DFT results

Calculations on intact adsorbed butanal on pristine Mo(110) (surface coverage 0.89 nm⁻²) with r2SCAN on r2SCAN+rVV10 geometries yield a Φ_(surface+adsorbate) of 4.04 eV.
Calculations on intact adsorbed Pt(MeCp)Me3 on bare RuAl(110) (coverage 1.00 per nm²) with r2SCAN on r2SCAN+rVV10 geometries (remark: partly dissociated, with a bond stretched by over 18%; at best metastable, as a reacted form is lower) yield a Φ_(surface+adsorbate) of 3.90 eV.